Compound & System & Functional & Remark & Transition-state Bader charge of the reacting Cu atom [e] & Transition-state Bader charge of the reacting Hf atom [e] & Transition-state Bader charge of the reacting N atom [e] \\
\hline
clean (110) facet of Cu & reaction Hf(NMe2)4 → Hf(NMe2)3* + NMe2* (Hf(NMe2)4 = tetrakis(dimethylamido)hafnium) at a full inhibitor layer of aniline (bound by aniline → C6H6N* + ½ H2; 3.7 per nm²), 1.08 nm² cell & r²SCAN+rVV10 & an unconfirmed saddle & 0.24 & 2.37 & -1.13 \\